Simulation summary

a free-standing (001) film of 3 cation layers cut from monoclinic (P21/c) ZrO2 (bare) was studied in r2SCAN+rVV10 (remark: not checked against measurements; it may have no barrier to the lower form; only metastable), where its polar displacement of the cations relative to the anions in the film's middle (in-plane magnitude) equals 0.039 Å and its polar displacement of the cations relative to the anions in the film's middle (out-of-plane magnitude) equals 0.006 Å.
Within r2SCAN+rVV10, an unsupported 8-cation-layer Hf0.5Zr0.5O2 (100) slab cleaved from the tetragonal P42/nmc phase (Miller indices referred to a 3.6 × 3.6 × 5.2 Å cell, alternating Hf and Zr planes, 1 H2O adsorbed per 37 Å² cell on each surface) (remark: not checked against measurements; it may have no barrier to the lower form; only metastable) is found to have a polar displacement of the cations relative to the anions in the film's middle (in-plane magnitude) of 0.022 Å and a polar displacement of the cations relative to the anions in the film's middle (out-of-plane magnitude) of 0.001 Å.